When a Hf adatom on bare AlN(10-10) is calculated with r²SCAN+rVV10 (remark: this method missed its lab check on metal adatoms; one such structure, met by chance), the atomic adsorption energy with respect to the isolated atom, once incorporated into or reconstructing the surface is -6.100 eV. We ran r²SCAN+rVV10 on a lone B ad-atom on Al(111) (remark: not checked against measurements; one such structure, met by chance) and found that its atomic adsorption energy with respect to the isolated atom, once incorporated into or reconstructing the surface is -5.104 eV.